Simulation summary

We ran r²SCAN on Sc3CuNi2 (P4/mmm) and found that its density of states within about 0.2 eV of the Fermi energy is 0.658 states/eV per atom, its intraband plasma frequency ω$_{p}$ (isotropic average) is 5.777 eV, its unscreened plasma energy in the basal plane is 6.139 eV, its c-axis Drude plasma frequency is 4.976 eV, its direction-averaged resistivity scaling figure of merit (ρ$_{0λ}$) is 8.442 10⁻¹⁶ Ω m² and its in-plane ρ$_{0}$ × λ (⊥ c) is 7.546 10⁻¹⁶ Ω m². When Sr$_{2}$ThLi$_{2}$Se$_{5}$ (C2/m) (lattice fixed to that of Sr$_{2}$ThLi$_{2}$S$_{5}$) is calculated with LDA (VWN), the calculated E$_{g}$^dir is 1.243 eV. We ran PBEsol+SOC on Nb$_{3}$Cu$_{2}$ (I4/mmm) (external pressure of 4 GPa) and found that its density of states within about 0.2 eV of the Fermi energy is 0.620 states/eV per atom. We ran GGA-PBEsol on La3Y2LuSb3Bi3 (Cm, No. 8) and found that its calculated band gap is 0.0 eV.